Computed values

Within DD-PBE0 on HSE06 geometries, Zn on Ga's site next to interstitial F in wurtzite GaN (space group P63mc) (charge -1, spin 1/2, about Cs symmetry, nucleus: Ga with 4 N at 1.94 to 1.96 Å, 1.94 Å from the atom with the most spin, mean of 2 alike) is found to have a nuclear quadrupole coupling constant (NQCC) of gallium-69 of 18.6 MHz and a ∫(ρ↑ − ρ↓) dV over the atom's Voronoi cell of -0.006 electrons.
F on O's site next to Ga on Sn's site in rutile SnO2 (space group P42/mnm) (charge +1, spin 1/2, about Cs symmetry, nucleus: Ga with 5 O at 1.89 to 2.18 Å, part of the defect, 2.18 Å from the atom with the most spin) was studied in r2SCAN on HSE06 geometries, where its nuclear quadrupole coupling constant (NQCC) of gallium-69 equals 31.5 MHz and its ∫(ρ↑ − ρ↓) dV over the atom's Voronoi cell equals -0.008 electrons.
Within PBEsol on HSE06 geometries, a Ga-for-Al substitution neighboring a C-for-N substitution in wurtzite AlN (charge 0, spin 1/2, about C1 symmetry, nucleus: Ga with 1 C at 1.93 Å and 3 N at 1.95 to 1.96 Å, part of the defect, 1.93 Å from the atom with the most spin) is found to have a nuclear quadrupole coupling constant (NQCC) of gallium-69 of -26.9 MHz and a ∫(ρ↑ − ρ↓) dV over the atom's Voronoi cell of 0.001 electrons.
Within DD-PBE0 on HSE06 geometries, an Au-for-Ga substitution in β-Ga2O3 (charge +1, spin 1/2, on the Ga site with 6 O at a mean 2.00 Å, about C1 symmetry, nucleus: Ga with 4 O at 1.83 to 1.85 Å, 3.42 Å from the atom with the most spin) is found to have a nuclear quadrupole coupling constant (NQCC) of gallium-69 of 12.2 MHz and a ∫(ρ↑ − ρ↓) dV over the atom's Voronoi cell of 0.002 electrons.